PtSe2, sheet
functional: HSE06@PBE
E_vac − E_VBM: 6.07 eV

lithium gallium selenide LiGaSe2, slab cut parallel to the (11-20) plane, about 8 Å thick (on the ordered crystal's own axes)
functional: PBEsol
E_vac − E_VBM: 5.77 eV

mercury phosphide HgP4 (P21/c, No. 14), (010) surface, 7.8 Å film
functional: PBEsol
E_vac − E_VBM: 4.85 eV

MgZn3O4 (Cm), (010) surface, 8.1 Å film
functional: PBEsol
E_vac − E_VBM: 5.90 eV